First-principles data

Q: What does RPBE ΔSCF on r2SCAN+rVV10 geometries give for a surface Ru atom (bonded to 9 Ru, and to O of the adsorbate; 0.1 Å above the adsorbate-free surface's top heavy atom; one of 2 alike) beside intact adsorbed MoO2Cl2 on pristine ruthenium (0001) substrate (θ = 0.99 nm⁻²) (remark: its lab check passed, but had no case like this; partly dissociated, with a bond stretched by over 18%; at best metastable, as a reacted form is lower)?
A: The Ru 3d5/2 core-electron binding energy (CEBE) from EF on a scale anchored to one measured line is 279.91 eV and the binding energy offset of the ruthenium 3d5/2 photoemission peak from the substrate's own peak is -0.08 eV.